DFT results

HSE06 run on wurtzite GaN, point defect K(Ga), charge +1, spin 3/2, about Cs symmetry, nucleus: Ga with 4 N at 1.92 to 1.94 Å, 1.94 Å from the atom with the most spin, mean of 4 alike (remark: a state with opposed spins is lower; the ground state is unsure; the isotropic part lacks core polarization) finished: gallium-69 hyperfine parameter along the principal axis of weakest coupling = -31.1 MHz, gallium-69 hyperfine parameter along the principal axis of second-strongest coupling = -31.9 MHz, gallium-69 hyperfine parameter along the principal axis of strongest coupling = -32.7 MHz
HSE06 run on monoclinic Ga2O3, (Fe(Ga)–Al(Ga)) defect complex, charge 0, spin 5/2, on the Ga site with 6 O at a mean 2.00 Å and the Ga site with 6 O at a mean 2.00 Å, about C1 symmetry, nucleus: Ga with 4 O at 1.83 to 1.86 Å, 3.3 Å from the atom with the most spin (remark: the isotropic part lacks core polarization) finished: gallium-69 hyperfine parameter along the principal axis of weakest coupling = 3.93 MHz, gallium-69 hyperfine parameter along the principal axis of second-strongest coupling = 4.54 MHz, gallium-69 hyperfine parameter along the principal axis of strongest coupling = 6.46 MHz